Calculated properties

crystal, space group, case, functional, remark, result
Ga2Cl6 adsorbed on α-cristobalite SiO2(101) with 4.9 single silanols per nm², -, "coverage 0.61 per nm², intact", r2SCAN+rVV10, "partly dissociated, with a bond stretched by over 18%", "adsorbate charge state from Bader charge analysis (net charge, electron gain negative) -0.04 e; vacuum level shift ΔE_vac due to adsorption 0.49 eV"
cubic InP, F-43m, "C at the In position, 1×10²⁰ cm⁻³ neutral defects, each with 1 unpaired electron and carbon relaxed off-center", PBEsol (partly with r2SCAN force constants) + T-matrix and Boltzmann transport, the same calculation in r2SCAN missed its lab check; leaves out scattering by the defect's spin or reorientation, mode-averaged phonon-defect scattering rate at ν = 0.5 THz 0.11 ns⁻¹; mode-averaged phonon-defect scattering rate at ν = 1 THz 2.9 ns⁻¹; mode-averaged phonon-defect scattering rate at ν = 1.5 THz 32 ns⁻¹; mode-averaged phonon-defect scattering rate at ν = 2 THz 71 ns⁻¹; mode-averaged phonon-defect scattering rate at ν = 3 THz 300 ns⁻¹